Computed values

- Mg2ZnN2(110) slab [I4/mmm], thickness t = 11.1 Å: DFT (PBEsol) γ_surf 0.7 J/m^2
- In5Ga2Sb7 [I-4m2]: DFT (r2SCAN) unit cell dimension a 4.547 Å, c lattice constant 45.18 Å
- HfWSi [Pnma], Ni-on-Si substitution (Ni_Si), 1 in every 8 substituted: HSEsol average DOS within approximately ±0.4 eV of the Fermi level 0.255 states/eV per atom
- Co2PtCu4Al3 [P3m1], Ni-on-Cu substitution (Ni_Cu) (site 4 of 4), 1 in every 12 substituted: MACE-MPA-0 (machine-learned potential) substitutional energy -0.1 eV
- Ru3Rh(100) slab [Imm2], thickness t = 4.0 Å: DFT (r2SCAN) γ_surf 3.2 J/m^2
- CsPO2H2(100) slab [Pnma], thickness t = 12.7 Å: DFT (r2SCAN) γ_surf 0.2 J/m^2
- TiAuAl [I4mm]: PET-MAD-S 1.6 (machine-learned potential) GH 51.22 GPa, polycrystalline Young's modulus (Hill) 134.7 GPa, elastic stiffness coefficient c11 182.0 GPa, elastic stiffness coefficient c12 81.05 GPa, elastic stiffness coefficient c13 104.3 GPa, elastic stiffness coefficient c33 149.4 GPa
- Ba3AlInO6 [Cmcm]: MACE-MPA-0 (machine-learned potential) ΔHf -2.6 eV atom⁻¹
- ordered InP0.5Sb0.5(010) slab [Cm], thickness t = 10.9 Å: hybrid DFT (HSE06) IP 5.2 eV
- Mg2Sc3Pd4, film, in (0001) orientation,, ca. 9 Å thick, in the ordered crystal's own setting, outermost Sc sites occupied by Zr: DFT (PBEsol) theoretical E_gap 0.0 eV
- ilmenite-type ZnGeO3 [R-3], P substituting for Ge, 1 in 8: hybrid DFT (HSE06) theoretical largest spacing between adjacent energy levels near the Fermi level 4.056 eV, theoretical gap between the highest occupied and lowest unoccupied levels 0.000 eV
- Pt10GeSi4 [C2/m], (110) surface, 10.7 Å film: r2SCAN+SOC workfunction 5.1 eV
- Sc4PdAg3 [P4/mmm], neutral Sc vacancy (V_Sc) (8-fold site), periodic cell with 32 atoms: DFT (PBEsol) average DOS within approximately ±0.4 eV of the Fermi level 0.925 states/eV per atom
- ordered Ba0.5Ca0.5S [P63/mmc], Na-on-Ca substitution (Na_Ca), 1 in every 8 substituted: optB88-vdW (remark: doubtful: it includes the strain energy of another functional's geometry) substitutional energy 3.7 eV
- AuInSn2(11-20) slab [R3m], thickness t = 4.3 Å: DFT (r2SCAN) workfunction 4.3 eV
- CdZnTe2 [P3m1]: DFT (LDA) theoretical largest spacing between adjacent energy levels near the Fermi level 0.518 eV, theoretical gap between the highest occupied and lowest unoccupied levels 0.518 eV